| crystal | case | functional | remark | result |
|---|---|---|---|---|
| Cu(100)-c(2×2)-Cl (fourfold hollow sites) | reaction MoO2Cl2 → MoO2Cl2 (which only trades Cl with the surface, and is left with no bond to it), 1.01 nm² cell | optB88-vdW//r2SCAN+rVV10 | r2SCAN+rVV10 missed its lab check on barriers; a higher saddle may lie on the way; the saddle may be that of another motion | activation energy Ea referenced to the adsorbed state 0.65 eV; apparent activation energy relative to the separated reactants 0.17 eV |
| silicon (100)-(2×1) surface in which every dimer carries one OH group and one hydrogen atom (OH always on the same side of the row) | reaction Si-H* + MoCl5 → Si-Cl* + MoHCl4 at a full inhibitor layer of (dimethylamino)trimethylsilane (bound by SiMe3(NMe2) + H* → SiC3H9* + C2H7N; 3.4 per nm²), 1.18 nm² cell | HSE06-D3(BJ)//r2SCAN+rVV10 | not checked against measurements; from a constrained structure, not a true saddle; its electronic state is in doubt | activation energy Ea referenced to the adsorbed state 3.53 eV |
| (0001)-oriented Ru with a (2×2) superstructure of hcp-bound O (one O per four surface Ru atoms) | reaction MoO2Cl2 → MoO2Cl* + Cl* at a full inhibitor layer of butanethiol (bound by BuSH → C4H9S* + ½ H2; 5.7 per nm²), 1.76 nm² cell | optB88-vdW//r2SCAN+rVV10 | not checked against measurements; the inhibitors move aside, over an unknown barrier | reaction energy with the products still adsorbed, referenced to the separated reactants 0.97 eV |
| bare W(110) | tricarbonyl(cycloheptatriene)molybdenum adsorbed on a full inhibitor layer of butylphosphonic acid (bound by BuPO3H2 → PC4H10O3* + ½ H2; 5.4 per nm²), 1.48 nm² cell, gas at 10 Pa | transition-state theory on r2SCAN+rVV10 | not checked against measurements; with estimated vibrations | log10 of the equilibrium fractional coverage by the intact molecule at 250 °C, ignoring reactions -8.5 |
| β-Si3N4(0001) with 6.0 Cl and 6.0 NH per nm² | reaction HfCl4 → HfCl4 (which only trades Cl with the surface, and is left with no bond to it), 1.50 nm² cell, gas at 10 Pa | transition-state theory on ωB97M-V//r2SCAN+rVV10 | r2SCAN+rVV10 missed its lab check on sticking probabilities; a product has no bond to the surface, and might desorb | log10 of the reverse rate constant in s⁻¹ at 250 °C -4.3 |
| amorphous Al2O3 with 7.2 OH per nm² | MoCl5 adsorbed on a full inhibitor layer of (dimethylamino)dimethyl(3,3,3-trifluoropropyl)silane (bound by SiMe2(C2H4CF3)(NMe2) + H* → SiC5H10F3* + C2H7N; 1.8 per nm²), 1.11 nm² cell | rev-vdW-DF2//r2SCAN+rVV10 | not checked against measurements; one patch of a glass that a learned potential made; the slab has a lower form | E_ads of the molecule (negative = bound) -0.54 eV |
| amorphous SiO2 with 4.1 OH per nm² | reaction O-H* + Mo(MeCp)(CO)2(NO) → O-Mo(CO)2(NO)* + MeCpH (Mo(MeCp)(CO)2(NO) = dicarbonyl(methylcyclopentadienyl)(nitrosyl)molybdenum) at a full inhibitor layer of bis(dimethylamino)dimethylsilane (bound by SiMe2(NMe2)2 + H* → SiC4H12N* + C2H7N; 2.1 per nm²), less one molecule per cell,, 1.45 nm² cell, gas at 10 Pa | transition-state theory on HSE06-D3(BJ)//r2SCAN+rVV10 | not checked against measurements; a higher saddle may lie on the way; an unconfirmed saddle; one patch of a glass that a learned potential made; the reference layer relaxed to a lower form; the slab has a lower form; with estimated vibrations | Arrhenius activation energy of the reaction from the adsorbed state at 250 °C 1.75 eV; log10(k/s⁻¹) from the adsorbed state at 250 °C -4.9; log10 of the reverse rate constant in s⁻¹ at 250 °C 5.2; log10 of the reaction probability at 250 °C -15.7 |
| bare Mo(110) | reaction [C6H12BO2]* + MoO2Cl2 → Cl* + [C6H12BO2]MoO2Cl* at a full inhibitor layer of pinacolborane (bound by HBpin → BC6H12O2* + ½ H2; 2.6 per nm²), 1.54 nm² cell, gas at 10 Pa | transition-state theory on optB88-vdW//r2SCAN+rVV10 | not checked against measurements; from a constrained structure, not a true saddle; its electronic state is in doubt; the adsorbed precursor is ionized, so this holds only at about one per cell; the top may be a constrained point on the way into the layer; with estimated vibrations | log₁₀ of the net reaction rate per surface site (s⁻¹) at 250 °C, side reactions ignored -4.2; log₁₀ of the net reaction rate per surface site (s⁻¹) at 400 °C, side reactions ignored -3.4; log₁₀ of the net reaction rate per surface site (s⁻¹) at 550 °C, side reactions ignored -2.8 |
| aminated m-HfO2(001) with 3.8 bridging NH2/nm² and 3.8 bridging OH/nm² | reaction N-H* + MoCl5 → N-MoCl4* + HCl, 1.06 nm² cell | HSE06-D3(BJ)//r2SCAN+rVV10 | not checked against measurements; other bonds change too; the slab has a lower form | reaction energy with the products still adsorbed, referenced to the separated reactants -2.95 eV; reaction energy from the separated reactants to the separated products -2.35 eV; energy required to desorb the gaseous product 0.59 eV |
| amorphous RuO2 film on Ru(0001) bearing 3.8 OH/nm² (model of the native oxide on Ru) | reaction HfCp2Cl2 → Hf(C5H5)2Cl* + Cl* (HfCp2Cl2 = dichlorobis(cyclopentadienyl)hafnium), 1.57 nm² cell | r2SCAN+rVV10 | not checked against measurements; one patch of a glass that a learned potential made | reaction energy with the products still adsorbed, referenced to the separated reactants -1.60 eV |
| pristine Cu(111) against a methylated amorphous SiO2 model of SiOCH bearing 2.8 Si-CH3 and 1.4 OH groups per nm² | initial uptake of (1,3-cyclohexadiene)(methylcyclopentadienyl)iridium with no inhibitor, precursor at 10 Pa | transition-state theory on r2SCAN+rVV10 (no better than guessing on published processes) | this method missed its lab check on sticking probabilities; first steps on ideal surfaces, not a film's selectivity; one patch of a glass that a learned potential made; the slab may have a lower form; this approach missed its lab check on selectivity | decadic logarithm of the uptake rate ratio r(Cu(111))/r(SiOCH) at 150 °C 10.3; decadic logarithm of the uptake rate ratio r(Cu(111))/r(SiOCH) at 250 °C 8.8; decadic logarithm of the uptake rate ratio r(Cu(111))/r(SiOCH) at 350 °C 6.6 |
| bare Ru(0001) vs. amorphous Si3N4 at 4.3 F nm⁻² and 4.3 NH nm⁻² | initial uptake of bis(ethylcyclopentadienyl)ruthenium with no inhibitor, precursor at 10 Pa | transition-state theory on r2SCAN+rVV10 (no better than guessing on published processes) | this method missed its lab check on sticking probabilities; first steps on ideal surfaces, not a film's selectivity; one patch of a glass that a learned potential made; the limits are for a further step that takes 1 s or no time; the slab has a lower form; this approach missed its lab check on selectivity; uptake on Ru(0001) may be too high | lower bound on log10[r(Ru(0001))/r(fluorinated Si3N4)] at 150 °C 24.2; maximum estimated log10 of the Ru(0001) to fluorinated Si3N4 uptake-rate ratio at 150 °C 27.0 |
| bare cubic TaN(100), distorted | reaction Mo(C6H6)2 → Mo(C6H6)* + C6H6*, 1.54 nm² cell, gas at 10 Pa | transition-state theory on rev-vdW-DF2//r2SCAN+rVV10 | this method missed its lab check on sticking probabilities; a lower, reacted state exists; from a constrained structure, not a true saddle; the ideal slab's distortion is peculiar to this cell; with estimated vibrations | log10 of the reverse rate constant in s⁻¹ at 250 °C -13.3 |
| TiN(111) surface with a full O monolayer at bulk-continuation N sites, one in three O present as O-H | reaction Ru(PhEt)(Et-chd) → Ru(PhEt)* + Et-chd (with further changes of bonds; Ru(PhEt)(Et-chd) = (1-ethyl-1,4-cyclohexadiene)(ethylbenzene)ruthenium), 0.93 nm² cell, gas at 10 Pa | transition-state theory on r2SCAN+rVV10 | this method missed its lab check on sticking probabilities; crowded by its periodic images; from a constrained structure, not a true saddle; other bonds change too; with estimated vibrations | log₁₀ of the net reaction rate per surface site (s⁻¹) at 150 °C, side reactions ignored -5.6; log₁₀ of the net reaction rate per surface site (s⁻¹) at 250 °C, side reactions ignored -4.5; log₁₀ of the net reaction rate per surface site (s⁻¹) at 350 °C, side reactions ignored -4.4; log₁₀ of the net reaction rate per surface site (s⁻¹) at 450 °C, side reactions ignored -4.3 |
| clean Ir(111) surface | reaction [C5H14NSi]* + MoO2Cl2 → Cl* + [C5H14NSi]MoO2Cl* at a full inhibitor layer of (dimethylamino)trimethylsilane (bound by SiMe3(NMe2) → SiC5H14N* + ½ H2; 1.9 per nm²), 1.59 nm² cell | r2SCAN+rVV10 | not checked against measurements; an unconfirmed saddle | apparent activation energy relative to the separated reactants 0.21 eV; activation energy Ea referenced to the adsorbed state 1.21 eV |
| a-Ta2O5 with an OH site density of 4.7 sites/nm² | reaction O-H* + MoCp2H2 → O-MoH2(C5H5)* + CpH (MoCp2H2 = bis(cyclopentadienyl)dihydridomolybdenum), 1.27 nm² cell | HSE06-D3(BJ)//r2SCAN+rVV10 | not checked against measurements; one patch of a glass that a learned potential made; the slab has a lower form | reaction energy with the products still adsorbed, referenced to the separated reactants -0.23 eV; reaction energy from the separated reactants to the separated products 1.03 eV; annealed-surface reaction energy, separated reactants to separated products 0.93 eV; energy required to desorb the gaseous product 1.26 eV |
| amorphous MoO3 with 4.1 OH per nm² (a model of molybdenum's native oxide) | reaction [C4H9O3P]H* + Ru(EtCp)2 → [C4H9O3P]Ru(EtCp)* + EtCpH (Ru(EtCp)2 = bis(ethylcyclopentadienyl)ruthenium) at a full inhibitor layer of butylphosphonic acid (bound by BuPO3H2 + OH* → PC4H10O3* + H2O; 3.4 per nm²), 1.46 nm² cell, gas at 10 Pa | transition-state theory on r2SCAN+rVV10 | not checked against measurements; a structure isn't fully relaxed; its electronic state is in doubt; may be too low, as electrons probably enter the slab's coarsely sampled conduction band; one patch of a glass that a learned potential made; the product can fall back, so it assumes a further step that takes 1 s; with estimated vibrations | log₁₀ of the net reaction rate per surface site (s⁻¹) at 150 °C, side reactions ignored -22.9; log₁₀ of the net reaction rate per surface site (s⁻¹) at 250 °C, side reactions ignored -18.3; log₁₀ of the net reaction rate per surface site (s⁻¹) at 350 °C, side reactions ignored -15.3 |
| unpassivated (010)-oriented NiSi (Pnma axes, with b the smallest lattice constant) | bis(ethylcyclopentadienyl)ruthenium adsorbed on a full inhibitor layer of (dimethylamino)trimethylsilane (bound by SiMe3(NMe2) → SiC5H14N* + ½ H2; 0.9 per nm²), 1.13 nm² cell | transition-state theory on r2SCAN+rVV10 | not checked against measurements; the slab has a lower form; with estimated vibrations | Arrhenius E_des for intact molecular desorption at 250 °C 1.05 eV; log10 of the pre-exponential factor for molecular desorption in s⁻¹ at 250 °C 18.2; log10 k_des (k_des in s⁻¹) for desorption of the intact molecule at 150 °C 5.7; log10 k_des (k_des in s⁻¹) for desorption of the intact molecule at 250 °C 8.1; log10 k_des (k_des in s⁻¹) for desorption of the intact molecule at 350 °C 9.7 |
| hydroxylated monoclinic ZrO2(-111), with 4.5 bridging OH per nm², carrying the product of O-H* + Ru(EtCp)(NC4H4) → O-Ru(EtCp)* + pyrrole | H2 adsorbed, 1.33 nm² cell | optB88-vdW//r2SCAN+rVV10 | not checked against measurements; the precursor's own reaction is doubtful | E_ads of the molecule (negative = bound) -0.19 eV |